Computed values

Q: What does ωB97X-D3(BJ) give for the reactant complex of the gas-phase ligand exchange Ni(acac)2 + Al(CH3)3 → Ni(acac)(CH3) + Al(acac)(CH3)2 (triplet; acac: acetylacetonate)?
A: The additional inter-reactant Ni–Al bond distance is 2.54 Å, the order of the additional nickel-aluminum bond between the two reacting species from Mayer analysis is 0.17, the additional inter-reactant Ni–C bond distance is 2.57 Å, the order of the additional nickel-carbon bond between the two reacting species from Mayer analysis is 0.19, the sum of Hirshfeld charges on the atoms of the first reactant is 0.12 e and the net unpaired spin population on the atoms from the first reactant is 1.92.